Simulation summary

Crystal; Case; Functional; Remark; Layer-averaged cation Bader charge (cation layer 7, numbered from the positive face of the polarisation) [e]; Layer-averaged cation Bader charge (cation layer 8, numbered from the positive face of the polarisation) [e]
isolated slab with 8 metal-atom layers built from bulk ferroelectric Pca21 ZrO2 in the (101) orientation; polar axis c, with 1 × (3 O replaced by 2 N) on each face per 37 Å² cell, faces named by its polarization as cut; r2SCAN+rVV10; "not checked against measurements; the film left that phase as it relaxed, and what it became depends on the search"; 2.58; 2.45
isolated slab with 8 metal-atom layers built from bulk ferroelectric Pca21 Hf0.5Zr0.5O2 in the (011) orientation; polar axis along c, alternating Hf and Zr planes, 3 HCl adsorbed per 37 Å² surface cell on each side; r2SCAN+rVV10; "not checked against measurements; it may have no barrier to the lower form; only metastable"; 2.68; 2.60